## Na3Bi2ScSe6 (C2/m)
r²SCAN+rVV10 results
atomic volume: 25.2 Å3/atom

## InCr(BF4)F2 (P1)
r²SCAN+U results
elastic stiffness constant C24: 0.8 GPa
elastic stiffness constant C25: -2.8 GPa
elastic stiffness constant C26: 11.2 GPa
elastic stiffness constant C34: 1.2 GPa
elastic stiffness constant C35: 6.4 GPa
elastic stiffness constant C36: -1.9 GPa

## Ca3RhIn3Ge2 (P-62m)
DFT (r2SCAN) results
worst-axis resistivity scaling figure of merit ρ0 × λ: 20.7 ×10⁻¹⁶ Ω m²

## Sn3AsTeS (P21/m)
r²SCAN+rVV10 results
spectral reflectance R(λ) at 450 nm: 50 %
spectral reflectance R(λ) at 550 nm: 51 %
spectral reflectance R(λ) at 633 nm: 52 %
spectral reflectance R(λ) at 650 nm: 52 %